Calculated properties

- trigonal CdO<sub>6</sub>TeTi (#149): MACE-MPA-0 (machine-learned potential) formation energy -1.90 eV per atom
- cubic O<sub>8</sub>Zn<sub>6</sub>Zr (#225): r2SCAN volume 10.7 Å³ per atom
- rhombohedral ordered SnS<sub>0.5</sub>Te<sub>0.5</sub> (#166): PET-OMAD-S (machine-learned potential) (remark: without LO-TO splitting) highest zone-center phonon 208 cm⁻¹
- tetragonal AuPt (#123), 1 + 1 superlattice: PBEsol resistivity from phonons at 300 K (in the basal plane) 5.384 μΩ cm, resistivity from phonons at 300 K (along c) 5.376 μΩ cm, electron-phonon coupling constant λ 0.256, electrons' mean free path at 300 K 17.29 nm; vs experimental value: Au0.5Pt0.5 (alloy): resistivity 43.5 μΩ cm (quenched single-phase solid solution, approximate maximum near 50% Au)
- hexagonal N<sub>2</sub>SeZr<sub>2</sub> (#194), at 4 GPa: PBEsol (remark: without LO-TO splitting) highest zone-center phonon 638 cm⁻¹
- tetragonal AuScZnZr (#99): MACE-MPA-0 (machine-learned potential) volume 19.2 Å³ per atom
- trigonal FGaLi<sub>2</sub>O<sub>2</sub> (#164): HSE06 calculated band gap 6.43 eV
- trigonal Lu<sub>2</sub>N<sub>3</sub>Zr (#164), on the lattice of Y2ZrN3: r2SCAN mean distance to the nearest neighbour 2.371 Å, mean distance from the Lu site to its 6 nearest neighbours 2.408 Å
- triclinic CdP<sub>3</sub>SbSi<sub>2</sub>Zn (#1), at 2 GPa: HSE06 volume 21.5 Å³ per atom
- BaSr2Tl3S3Cl3 (Cm), -1% biaxial strain in the (001) plane: PBEsol static dielectric constant 10.3
- monoclinic ordered Ta<sub>0.5</sub>Nb<sub>0.5</sub>W (#6): r²SCAN+SOC density of states within about 0.2 eV of the Fermi level 0.747 states/eV per atom, mean Fermi velocity 5.386 10⁵ m/s
- triclinic Mo<sub>10</sub>TaTi (#2): r2SCAN lowest optical phonon at the zone centre (negative if imaginary) 134.1 cm⁻¹
- rhombohedral HgSe<sub>3</sub>Te<sub>4</sub>Zn<sub>6</sub> (#160), on the lattice of Cd6HgSe3Te4: PBEsol lowest optical phonon at the zone centre (negative if imaginary) 19.60 cm⁻¹
- Cd2TiSe2S2 (Fmm2): HISS volume 27.4 Å³ per atom
- rhombohedral ordered Sb<sub>0.5</sub>As<sub>0.5</sub>Bi<sub>3</sub> (#160): PET-OMAD-S (machine-learned potential) formation energy 0.02 eV per atom
- rhombohedral BiO<sub>12</sub>Y<sub>6</sub> (#148), -2.4% uniaxial strain along [0001], other dimensions held: PBEsol density of states within about 0.4 eV of the Fermi level 0.555 states/eV per atom, energy relative to the unstrained cell 6.539 meV/atom, uniaxial stress, positive in tension -6.527 GPa
- WIr2In (P4/mmm): LDA calculated band gap 0.00 eV
- InAl4P4As (R3m): HSE06 lowest optical phonon at the zone centre (negative if imaginary) 52.27 cm⁻¹
- triclinic S<sub>2</sub>Se<sub>2</sub>TeTi (#2), +3.6% biaxial strain in the (100) plane, other dimensions held: r²SCAN+D3(BJ) energy relative to the unstrained cell 16.28 meV/atom, mean in-plane stress, positive in tension 2.816 GPa
- trigonal S<sub>2</sub>SnTe<sub>2</sub>Zr (#156): r²SCAN+D3(BJ)+SOC volume 27.3 Å³ per atom
- orthorhombic GaNbRu<sub>3</sub>Ti (#38), +1.5% uniaxial strain along [001]: PBEsol density of states within about 0.2 eV of the Fermi level 0.202 states/eV per atom, energy relative to the unstrained cell 2.680 meV/atom, uniaxial stress, positive in tension 4.011 GPa
- cubic HfIn<sub>3</sub>N<sub>4</sub> (#221), +0.8% biaxial strain in the (110) plane: PBEsol density of states within about 0.2 eV of the Fermi level 0.263 states/eV per atom, energy relative to the unstrained cell 1.371 meV/atom, mean in-plane stress, positive in tension 2.182 GPa
- triclinic AcAg<sub>2</sub>BS<sub>3</sub>Se (#1): SevenNet-0 (machine-learned potential) volume 21.0 Å³ per atom
- rhombohedral H<sub>6</sub>RhY (#166): HSE06 volume 8.1 Å³ per atom
- tetragonal HfIn<sub>4</sub>Ta (#123): r²SCAN+SOC density of states within about 0.4 eV of the Fermi level 0.449 states/eV per atom, energy of mixing from HfIn2 and TaIn2 in the P4/mmm structure -5.250 meV/atom
- rhombohedral Al<sub>3</sub>Ga<sub>2</sub>In<sub>2</sub>P<sub>7</sub> (#160): PET-OMat-S (machine-learned potential) bulk modulus 73 GPa
- tetragonal LiNPdSr<sub>2</sub> (#123): PBEsol bulk modulus 51 GPa
- rhombohedral GeInTe<sub>2</sub> (#166), +3% biaxial strain in the (0001) plane: PET-OMAD-S (machine-learned potential) lowest optical phonon at the zone centre (negative if imaginary) 57.26 cm⁻¹
- Al2Ga4PAs5 (Pmm2): AM05 formation energy -0.36 eV per atom
- monoclinic Hf<sub>2</sub>PtSe<sub>8</sub>Sn (#10), -2.4% uniaxial strain along [100]: r²SCAN+D3(BJ) lattice constant a 6.310 Å, lattice constant b 3.771 Å, lattice constant c 12.41 Å, density 7.329 g/cm³, mean distance to the nearest neighbour 2.619 Å, shortest distance from Se to its first shell of neighbours 2.544 Å
- monoclinic AlBr<sub>6</sub>Rh (#5): vdW-DF3-opt2 (remark: doubtful) hole mass (harmonic mean over directions) 2.393 m_e
- PdMn7 (Fm-3m): LDA+SOC density of states within about 0.2 eV of the Fermi level 2.454 states/eV per atom, largest spin moment on one atom 2.902 μB, largest orbital moment on one atom, in size 0.021 μB